DFT results

formula	case	theory	remark	result
polar orthorhombic (Pca21) Hf0.5Zr0.5O2 with Ti on 3.12% of the cation sites	stress-free, one quasi-random Zr16Hf15TiO64 cell	r2SCAN+rVV10	-	mean static relative permittivity at constant strain 24.1; κ along the long axis a (static, fixed strain) 21.0; static dielectric tensor component ε22 at constant strain 26.2; static dielectric tensor component ε33 at fixed strain, with 3 along the polar axis c 25.2
bare Al(111)	Cl atom (in Cl3Hf; bonded to Hf; one of 3 alike) of the adsorbed product of the step HfCl4 → HfCl3* + Cl*, coverage 0.91 per nm²	RPBE ΔSCF on r2SCAN+rVV10 geometries	not checked against measurements; the product may have lower forms	Cl 2p3/2 core-level shift (CLS) from Cl bound to Hf in gas-phase HfCl4 after conversion to the vacuum scale by adding the adsorbate-free surface's work function -3.25 eV
aqueous-phase scission of the Si-O linkage by HF in the Si(CH3)(OH)2-OH cluster representing a low-κ SiCOH dielectric	microsolvated by 3 extra waters, 1 mol/L etchant, associative route	LC-ωPBE-D3(BJ)/SMD//B3LYP-D4	this method missed its lab check	Gibbs free energy of association of the separated reactants into the reactant complex at 25 °C 18.5 kJ/mol; free energy of TS1 (Si–F formation with H transfer) relative to the isolated reactants at 25 °C 78.4 kJ/mol; relative Gibbs energy of intermediate 1 (adduct, 25 °C, separated reactants = 0) 70.8 kJ/mol; ΔG of the second intermediate vs. separated reactants (adduct, 25 °C) 36.6 kJ/mol; ΔG(INT3, adduct) vs. separated reactants at 25 °C 35.5 kJ/mol; relative free energy of the product complex (PC) at 25 °C, with the sum of the isolated reactants set to zero -0.1 kJ/mol
underdense amorphous InGaZnO4 of density 4.75 g/cm³	In atom (bonded to 5 O; 3.97 Å from the defect) at interstitial H (charge -1; as H on metal; nearest metals In at 1.9 Å, In at 1.9 Å, Ga at 3.2 Å, Ga at 3.2 Å and Zn at 3.3 Å)	DFT-r2SCAN	not checked against measurements; a learned potential made the glass; usually not the lowest form at this charge; includes a lasting rearrangement of the glass; without the cell's charged background, about 0.2 eV higher per unit of positive charge; with the core hole its sign may differ	In 1s binding energy shift without final-state effects, relative to the In average in the defect-free film 0.39 eV; change in the atom's initial-state In 1s binding energy on introducing the defect 0.04 eV